Simulation summary

Within rev-vdW-DF2 with HSE06 band edges, interstitial oxygen (O_i) in sellaite (magnesium fluoride) (with the pure elements as reservoirs) (remark: a lower state may be missing; not checked against measurements) is found to have a formation energy (E_F = E_g/2) of 3.48 eV and a q minimizing the formation energy E_f(q) at E_F = E_g/2 above the VBM of 0.00 e.

acetone adsorbed on Ru(0001), with a quarter layer of O in hcp hollows (2×2) (coverage 0.99 per nm², intact) was studied in rev-vdW-DF2 (remark: not checked against measurements), where its adsorbate binding energy E_b (more negative = stronger binding) equals -1.08 eV.

Within ωB97M(2)//PBE0-D3(BJ), the gas-phase reaction cyclo[CH(SiH3)CHCHCHCH] → cyclo[C(SiH2)CHCHCHCH] + H2 (remark: the same calculation in ωB97M-V missed its lab check on main-group barriers) is found to have an enthalpy barrier at 298 K for one step of 313.6 kJ/mol.

the gas-phase reaction Co(Me-amd)2 + H2O → Co(OH)(Me-amd) + HMe-amd (Me-amd: N,N'-dimethylacetamidinato) was studied in ωB97M(2)//PBE0-D3(BJ) (remark: not checked against measurements; a ground state's spin is unsure), where its ΔH_298K for the reaction equals 59.2 kJ/mol.

A C atom (bonded to 2 F, and to Si and Co of the surface) of intact adsorbed CF2 on clean Si-Co-Si trilayer-terminated CoSi2(111) (coverage 0.91 per nm²) was studied in PBEsol ΔSCF on r2SCAN+rVV10 geometries (remark: its lab check passed, but had no case like this; at best metastable, as a reacted form is lower), where its C 1s binding energy (referenced to the Fermi level, calibrated to one measured line) equals 286.76 eV.

the dissociation of adsorbed CH3C(CH2)CH2 into adsorbed CH3C(CH)CH2 and H on Mo(110) was studied in RPBE//rev-vdW-DF2, where its forward activation barrier from the adsorbed reactant equals 0.54 eV.

Mg-doped wurtzite ZnO with Mg on 50% of cation sites, filling adjacent (0001) planes one after another (stress-free, Zn24Mg24O48 cell) was studied in HSE (remark: not checked against measurements), where its piezoelectrically stiffened longitudinal sound velocity along the c axis equals 7.11 km s⁻¹.

Within r2SCAN + dilute-defect thermodynamics, interstitial Si in HfSi2 (Cmcm) (remark: not checked against measurements) is found to have an E_f,eff (low T, stoichiometric composition) of 3.62 eV.

Within r²SCAN, zirconium on the germanium site (ZrGe) in rutile germania (charge 0) (remark: such values missed their lab check) is found to have an oxygen 1s initial-state chemical shift in binding energy, referenced to the perfect lattice and averaged over the 4 atoms in the lower-valued of 2 distinct sets lying 2.0 Å from the centre of the defect of -0.38 eV, an oxygen 1s initial-state chemical shift in binding energy, referenced to the perfect lattice and averaged over the 2 atoms in the higher-valued of 2 distinct sets lying 2.0 Å from the centre of the defect of -0.17 eV, a Ge 2p binding-energy shift from the defect-free crystal in the initial-state approximation (average of 2 atoms 2.9 Å from the defect center) of -0.08 eV, an O 1s binding-energy shift from the defect-free crystal in the initial-state approximation (average of 4 atoms 3.3 Å from the defect center) of 0.08 eV, an O 1s binding-energy shift from the defect-free crystal in the initial-state approximation (average of 3 atoms 3.5 Å from the defect center) of -0.07 eV and an O 1s binding-energy shift from the defect-free crystal in the initial-state approximation (average of 2 atoms 5.2 Å from the defect center) of 0.11 eV.

polar orthorhombic (Pca21) HfO2 with Mo on 12.5% of the cation sites and compensating vacancies on 6.25% of the cation sites (stress-free, one quasi-random Hf26Mo4O64 cell, single domain, axis 1 the long one and 3 along the polarization as counted from fluorite) was studied in DFT-LDA (remark: not checked against measurements; uncertain, as one strain is very soft), where its d31 equals -6.7 pm/V, its d32 equals -4.4 pm/V, its d15 equals -5.6 pm/V and its d24 equals 9.2 pm/V.

Within PBEsol at r2SCAN's lattice, the carbon-potassium pair (C_Si–K_i) in low quartz (silicon dioxide) (charge 0, C1 symmetry, local vibrational mode: the 3rd highest of 3, in a phonon gap) (remark: its lab check passed, but had no case like this; may lie within the host's longitudinal optical band) is found to have a mode frequency (harmonic) of 869 1/cm.

Within r2SCAN+rVV10, an M-phase (P21/c) Hf0.5Zr0.5O2 (001) film with 6 layers of metal ions and vacuum on both sides (Hf and Zr in alternate planes, with 1 × (O replaced by 2 Cl) on each face per 27 Å² cell) (remark: not checked against measurements) is found to have a mean bond length of Cl bound to 1 cation (at the face with the higher vacuum level) of 2.38 Å, a mean Bader charge of Cl bound to 1 cation (at the face with the higher vacuum level) of -0.63 e, a mean bond length of chlorine with 2 cation neighbours on the face of higher vacuum level E_vac of 2.64 angstrom, a mean Bader charge on Cl atoms coordinated to 2 cations on the higher-vacuum-level face of -0.66 e, a mean bond length of oxygen with 3 cation neighbours on the face of higher vacuum level E_vac of 2.12 angstrom and a mean Bader charge on O atoms coordinated to 3 cations on the higher-vacuum-level face of -1.28 e.